Computed values

| Formula | Case | Theory | Remark | Result |
|---|---|---|---|---|
| aluminum nitride | B_Al–Ge_Al pair, charge state +1, Cs symmetry | PBEsol at r2SCAN's lattice | - | average distance between the defect B atom and 3 neighboring N atoms 1.640 Å |
| polar orthorhombic (Pca21) HfO₂ with Sr on 3.12% of the cation sites and W on 3.12% of the cation sites | no applied stress, random alloy modelled by one Hf₃₀SrWO₆₄ SQS, single-domain, axis convention: 1 the longest axis, 3 parallel to P on the fluorite-referenced branch | HSE06 | not checked against measurements | C11 309 GPa; C22 397 GPa; C33 387 GPa; C23 126 GPa; C13 84 GPa; C12 119 GPa |